Simulation summary

Calculations on the complex formed by an Al-on-Ga substitution and a N interstitial in wurtzite GaN (#186) (charge +2, spin 1/2, about C1 symmetry, nucleus: Ga with 4 N at 1.92 to 1.97 Å, 5.36 Å from the atom with the most spin) with PBEsol on HSE06 geometries yield an e²qQ/h for ⁶⁹Ga of -9.13 MHz and a net unpaired spin inside the atomic Voronoi polyhedron of 0.003 electrons.

Calculations on a Ga-site vacancy in monoclinic Ga2O3 (charge 0, spin 1/2, on the Ga site with 4 O at a mean 1.84 Å, about C1 symmetry, nucleus: Ga with 5 O at 1.87 to 2.08 Å, part of the defect, 3.19 Å from the atom with the most spin) with DD-PBE0 on HSE06 geometries (remark: this charge is never the stable one) yield an e²qQ/h for ⁶⁹Ga of -27.1 MHz and a net unpaired spin inside the atomic Voronoi polyhedron of -0.001 electrons.

With r²SCAN on HSE06 geometries, we obtain for the complex formed by a Li-on-Zn substitution and a Si-on-Ga substitution in indium gallium zinc oxide InGaZnO4 (#10) (Ga and Zn ordered in rows, charge +1, spin 1/2, about C1 symmetry, nucleus: Ga with 4 O at 1.84 to 1.87 Å, 2.66 Å from the atom with the most spin) an e²qQ/h for ⁶⁹Ga of 8.32 MHz and a net unpaired spin inside the atomic Voronoi polyhedron of -0.004 electrons.